With DFT-PBEsol, we obtain for the (110) surface of La2OSe2 (Cmc2_1) (16.1 Å film) a mean distance to the nearest neighbour of 2.549 Å, a distance between the film's outermost nuclei of 16.08 Å and a shortest distance between two atoms of 2.144 Å.
With DFT (r2SCAN), we obtain for the (110) surface of Mg5Ni (P4/mmm) (4.4 Å film) a mean distance to the nearest neighbour of 2.764 Å, a distance between the film's outermost nuclei of 2.459 Å and a shortest distance between two atoms of 2.452 Å.
With DFT (r2SCAN), we obtain for the (100) surface of orthorhombic SrCuO2 (7.2 Å film) a mean distance to the nearest neighbour of 1.999 Å, a distance between the film's outermost nuclei of 5.340 Å and a shortest distance between two atoms of 1.859 Å.
With DFT (r2SCAN), we obtain for the (110) surface of CaAu3Sn3 (P21/m) (8.0 Å film) a mean distance to the nearest neighbour of 2.788 Å, a distance between the film's outermost nuclei of 7.711 Å and a shortest distance between two atoms of 2.720 Å.